First-principles data

formula & symmetry & system & functional & remark & result \\
\hline
AlN & - & aluminum-site tungsten, charge -1, spin 2, about Cs symmetry, nucleus: N with 3 Al at 1.83 to 1.86 Å and 1 W at 2.16 Å, 2.16 Å from the atom with the most spin, mean of 2 alike & PBEsol on HSE06 geometries & sensitive to the k-mesh; the sign means little, as η is near 1 & quadrupole coupling eQVzz/h of ¹⁴N -0.38 MHz \\
wurtzite GaN & P63mc & Ca on Ga's site next to Mn on Ga's site, charge -1, spin 2, about Cs symmetry, nucleus: N with 1 Mn at 1.87 Å, 2 Ga at 1.91 Å and 1 Ca at 2.26 Å, 1.87 Å from the atom with the most spin & r2SCAN on HSE06 geometries & - & quadrupole coupling eQVzz/h of ¹⁴N -2.14 MHz; net spin on the atom (in its Voronoi cell) -0.017 electrons \\